Calculated properties

[DFT (r2SCAN)] YTi2Co3 (P4/mmm): formation energy per atom = -0.27 eV atom⁻¹
[DFT (r2SCAN)] Gd2CoSi2 (C2/m): formation energy per atom = -0.72 eV atom⁻¹
[DFT (r2SCAN)] Rb2TlAlO4 (I-4): formation energy per atom = -1.89 eV atom⁻¹
[DFT (r2SCAN)] BaMg2PtIn (I4mm): formation energy per atom = -0.56 eV atom⁻¹
[DFT (r2SCAN)] Ag4Au2Sn (C2/m): formation energy per atom = 0.01 eV atom⁻¹
[DFT (r2SCAN)] Pd8Zn3As2 (Cmmm): formation energy per atom = -0.40 eV atom⁻¹
[DFT (r2SCAN)] Nb4WIr5 (P4/mmm): formation energy per atom = -0.53 eV atom⁻¹
[r2SCAN+rVV10] Ag2CuPdBr6 (P1): formation energy per atom = -0.37 eV atom⁻¹